DFT results

crystal; case; method; remark; result
amorphous HfO2 surface with an OH density of 6.7 nm⁻²; reaction GeCl4 → GeCl3* + Cl*, 1.19 nm² cell; HSE06-D3(BJ)//r2SCAN+rVV10; "r2SCAN+rVV10 missed its lab check on barriers; a higher saddle may lie on the way; a lower path may exist; one patch of a glass that a learned potential made"; "reaction barrier from the adsorbed state 0.63 eV; ΔE‡ relative to the separated reactants -0.82 eV"
clean (100) surface of TiN; "reaction C2H5S* + H2 → C2H6S + H* at a full inhibitor layer of diethyl sulfide (bound by Et2S → C2H5S* + C2H5*; 2.2 per nm²), 1.78 nm² cell"; rev-vdW-DF2//r2SCAN+rVV10; r2SCAN+rVV10 missed its lab check on layers' densities and losses; "reaction barrier from the adsorbed state 0.57 eV; ΔE‡ relative to the separated reactants 0.48 eV; reaction energy with the products still adsorbed, referenced to the separated reactants 0.49 eV; ΔE_rxn (separated reactants → separated products) 1.60 eV; desorption energy E_des of the gas-phase product 1.11 eV"
Si0.5Ge0.5(100)-(2×1), with one H on each dimer atom; reaction Si-H* + HfCp(NMe2)3 → Si-NMe2* + HfH(C5H5)(NMe2)2 (HfCp(NMe2)3 = (cyclopentadienyl)tris(dimethylamido)hafnium), 1.22 nm² cell; HSE06-D3(BJ)//r2SCAN+rVV10; "r2SCAN+rVV10 missed its lab check on barriers; one random arrangement of the alloy"; "reaction barrier from the adsorbed state 0.93 eV; ΔE‡ relative to the separated reactants 0.10 eV"
clean Ru(0001); "reaction SiC4H10* + SiC4H9* + H* → Si2C4H11* + C4H9* at a full inhibitor layer of butylsilane (bound by SiH3(nBu) → SiC4H10* + H2; 6.3 per nm²), 1.57 nm² cell"; optB88-vdW//r2SCAN+rVV10; r2SCAN+rVV10 missed its lab check on layers' densities and losses; barrier height 2.40 eV
wurtzite CoO(0001) with 5.7 bridging OH per nm² (a model of native cobalt oxide); "reaction C2H5O* + H2O → EtOH + OH* at a full inhibitor layer of ethanol (bound by EtOH + OH* → C2H5O* + H2O; 5.7 per nm²), 1.40 nm² cell"; rev-vdW-DF2//r2SCAN+rVV10; "r2SCAN+rVV10 missed its lab check on layers' densities and losses; includes a rearrangement of the surface; the reference surface relaxed to a lower form; this method nearly closes the oxide's gap"; reaction barrier from the adsorbed state 0.61 eV
bare W(110); reaction Ru(acac)3 → Ru(acac)2* + acac* (Ru(acac)3 = tris(acetylacetonato)ruthenium), 1.48 nm² cell; r2SCAN+rVV10; "this method missed its lab check on barriers; a higher saddle may lie on the way; a lower path may exist; a structure isn't fully relaxed; crowded by its periodic images; the adsorbed molecule has a nearly broken bond"; reaction barrier from the adsorbed state 1.67 eV
Si(100)-(2×1):NH2,H (one pair per dimer, NH2 confined to one side of the dimer row); reaction Mo(CO)6 → MoC6O6(NH2)* (in which the surface's Si-N bond parts, with what it took from the surface in brackets), 1.18 nm² cell; HSE06-D3(BJ)//r2SCAN+rVV10; r2SCAN+rVV10 missed its lab check on barriers; "reaction barrier from the adsorbed state 1.17 eV; ΔE‡ relative to the separated reactants 0.57 eV"
amorphous SiO2 with 4.1 OH per nm²; "reaction C4H7O2* + H2 → nPrCOOH + H* at a full inhibitor layer of butanoic acid (bound by nPrCOOH + OH* → C4H7O2* + H2O; 3.4 per nm²), 1.45 nm² cell"; optB88-vdW//r2SCAN+rVV10; "r2SCAN+rVV10 missed its lab check on layers' densities and losses; a lower path may exist; one patch of a glass that a learned potential made; the saddle covers only part of the step; the slab has a lower form"; "reaction barrier from the adsorbed state 1.61 eV; ΔE‡ relative to the separated reactants 1.44 eV"
β-Si3N4(0001) with Cl and NH coverages of 6.0 and 6.0 nm⁻²; reaction HfCl4 → HfCl4 (which only trades Cl with the surface, and is left with no bond to it), 1.50 nm² cell; HSE06-D3(BJ)//r2SCAN+rVV10; r2SCAN+rVV10 missed its lab check on barriers; "reaction barrier from the adsorbed state 1.71 eV; ΔE‡ relative to the separated reactants 1.25 eV"
clean Cu(111); "reaction C4H7O2* + H2 → nPrCOOH + H* at a full inhibitor layer of butanoic acid (bound by nPrCOOH → C4H7O2* + ½ H2; 6.1 per nm²), 1.48 nm² cell"; rev-vdW-DF2//r2SCAN+rVV10; r2SCAN+rVV10 missed its lab check on layers' densities and losses; "reaction barrier from the adsorbed state 0.61 eV; ΔE‡ relative to the separated reactants 0.62 eV; reaction energy with the products still adsorbed, referenced to the separated reactants -0.10 eV; ΔE_rxn (separated reactants → separated products) 0.18 eV; desorption energy E_des of the gas-phase product 0.28 eV"